Computed values

We ran DFT-r2SCAN on In₅GaN₄Sb₂ [Cm, monoclinic] and found that its cell length a is 14.52 angstrom, its lattice constant b is 3.803 angstrom, its cell parameter along the c axis is 8.881 angstrom and its conventional unit cell angle β is 104.3 °.